Computed values

At the PBEsol level, the Au_5 cluster on Ru(0001) with a 1/4 ML (2×2) O overlayer in hcp hollow sites (most stable structure located, not reacted with the substrate) (remark: the same calculation in r2SCAN+rVV10 missed its lab check; a larger cell may hold a lower, longer shape) shows a per-atom dissociation energy of the supported cluster into isolated adatoms of 0.21 eV, an energy cost of splitting off one atom as an isolated adatom of 0.32 eV, an energy per atom above the bulk-metal reference of 0.39 eV, a binding energy per atom relative to free atoms (positive = bound) of 3.35 eV and an energy to split into supported clusters of 3 and 2 atoms of 0.44 eV.